DFT results

Formula; Method; Result
B for Si in plane 1 (site 1, with 4 Si as neighbours) at a contact of amorphous Hf0.50Si0.50 on Si, sample 1; PET-MAD (a learned potential, unrelaxed); segregation energy from the bulk -0.166 eV
nickel (111) surface with adsorbed O atoms; r2SCAN (our DFT code, four layers); "O adsorption energy at 1/4 ML -2.61 eV; O adsorption energy from 1/4 to 1/2 ML -1.65 eV; O adsorption energy from 1/2 to 1 ML -0.0457 eV; change in work function at 1/4 ML 0.91 eV; upright O vibration at 1/4 ML 511 cm⁻¹"
Ge hopping along O-Si⁴⁺-O at a Si(001)/SiO2 interface, model A (around 19: Si-O-Si 144° and 155°); HSE06 (CP2K, on a learned potential's structure); "energy change in the hop 1.18 eV; migration barrier 1.97 eV"
BCl + H3Si–SiH2Cl insertion reaction; ωB97M-V (Psi4, def2-TZVPD); "insertion barrier 20.64 kJ/mol; reaction energy -223.09 kJ/mol; singlet-triplet gap of the attacker 252.15 kJ/mol"
atomic oxygen on a +2.1% strained Mo(110) surface; the mean of r2SCAN and BEEF-vdW; "O adsorption energy at 1/4 ML -4.31 eV; O adsorption energy from 1/4 to 1/2 ML -4.02 eV; O adsorption energy from 1/2 to 1 ML -3.50 eV; upright O vibration at 1/4 ML 467 cm⁻¹; energy of swapping the top two layers under oxygen 0.00 eV/atom"
O2 on a one-atom-thick Au overlayer on Ta(110) (strained by +6.5%, no coadsorbates); PET-MAD (a learned potential); "O2 dissociation barrier 0.00 eV; O2 dissociative adsorption energy -2.31 eV"
Al hopping along Si⁰-Si²⁺-O at a rough Si(001)/SiO2 interface (entry 8: Si-Si 2.30 Å, Si-O-Si 132°) at -1.5% strain with charge +2; hybrid DFT (HSE06); "energy change in the hop -0.528 eV; migration barrier 1.14 eV"
Ga substituting for Ge in the film of an amorphous Ti0.50(Si,Ge)0.50 contact on Si0.5Ge0.5 (site 1, 5 Ti and 1 Ge neighbors, sample 13); PET-MAD (a learned potential, unrelaxed); segregation energy from the bulk -0.0551 eV
In_Si at the a-Ti0.50Si0.50/Si contact (plane 5, site 1, 4 Si neighbours, sample 3); a tunnelling model on r2SCAN (VASP, relaxed, spin orbit: False); log10 of the contact resistivity in Ω cm² -9.28
B_Si defect at film site 10 of Si/a-Ti0.50Si0.50 interface sample 17 (coordination environment: 6 Ti, 1 Si); r2SCAN (VASP, relaxed); "segregation energy from the bulk -0.662 eV; shift of the electron barrier 0.0113 eV; volume added by the dopant -7.74 Å³"
a Σ27(115) grain boundary in Cu with Cl for its roomy atom; PET-MAD (a learned potential); "segregation energy per defect -0.734 eV; boundary energy 0.0686 J/m²; excess volume 1.43 Å"
amorphous Ti0.50(Si,Ge)0.50 contact to Si0.5Ge0.5 with As substituted for Ge at film site 24 (neighbours: 7 Ti, wide sample 6); r2SCAN (VASP, relaxed, k points: 3); "segregation energy from the bulk -1.41 eV; shift of the electron barrier -0.0133 eV; volume added by the dopant 0.657 Å³"
boron atom migrating along Si(III)-Si(III)-O at the interface of (001)-oriented silicon with SiO2 (model B, entry no. 2, Si-Si distance of 2.26 Å and Si-O-Si angle of 125 degrees); HSE06 (CP2K, on relaxed structures); "formation energy relative to the atom in crystalline Si 4.09 eV; energy change in the hop -2.23 eV"
S hopping along Sn(for Si¹⁺)-Te(for O)-Ge(for Si⁴⁺) at a Si(111)/SiO2 interface, model C (across 30: Si-O-Si 144°); r2SCAN (VASP, relaxed, test path: True); "energy change in the hop 0.0489 eV; migration barrier 0.795 eV"
Ga substituting for Si in atomic plane 2 of the interface between amorphous Ni0.50(Si,Ge)0.50 and Si0.5Ge0.5 (site 2, coordinated by 2 Ge and 2 Si, sample 1); a tunnelling model on r2SCAN (VASP, relaxed); log10 of the contact resistivity in Ω cm² -9.27
O/Zr(0001) system after a total O2 exposure of 30 L at T = 400 K; kinetic Monte Carlo on BEEF-vdW (Quantum ESPRESSO); oxygen coverage 0.97 ML
a Σ3(112) grain boundary in Mo with C in hole 3 and S for its tight atom, in a 2-fold cell; PET-MAD (a learned potential); "segregation energy per defect -0.693 eV; boundary energy -0.325 J/m²; excess volume 0.625 Å"
Al substituting for Si in atomic plane 4 of the interface between amorphous Ti0.50(Si,Ge)0.50 and Si0.5Ge0.5 (site 1, coordinated by 1 Ge and 3 Si, sample 3); r2SCAN (VASP, relaxed); "segregation energy from the bulk -0.0269 eV; shift of the electron barrier 0.605 eV; volume added by the dopant -1.07 Å³"
Σ3(112) Mo GB with O inserted in cavity 1; r2SCAN (our DFT code, relaxing); "segregation energy per defect -1.74 eV; excess volume 0.580 Å; specific resistance 1.211 fΩ m²"
Zn hopping along Si⁴⁺-O-Si⁴⁺ in amorphous SiO2, model B (across 33: Si-O-Si 140°) at +7.0% strain; r2SCAN (CP2K, relaxed); "energy change in the hop 0.0176 eV; migration barrier 2.98 eV"
Sb_Si defect at film site 4 of Si/a-Ti0.50Si0.50 interface sample 23 (coordination environment: 8 Ti, 1 Si); r2SCAN (VASP, relaxed); "segregation energy from the bulk -0.765 eV; shift of the electron barrier 0.0637 eV; volume added by the dopant 5.04 Å³"
arsenic diffusion via O-Si⁴⁺-O around site 5 in thick SiO2/Si(001) interface model F strained by +4.0% (Si-O-Si bond angles of 127° and 133°); PET-MAD (a learned potential); "formation energy relative to the atom in crystalline Si 3.96 eV; energy change in the hop 0.368 eV"
Ru (10-12) GB with V_Ru (tight site, 3× cell); PET-MAD (a learned potential, grain ang: 20, relaxed ang: 14); "segregation energy per defect -0.909 eV; boundary energy 1.16 J/m²; excess volume 0.185 Å"
Σ3(111) Cu GB with S inserted in cavity 3; r2SCAN (our DFT code, relaxing); "segregation energy per defect 0.37 eV; boundary energy 1.09 J/m²; excess volume 2.61 Å; specific resistance 1.449 fΩ m²"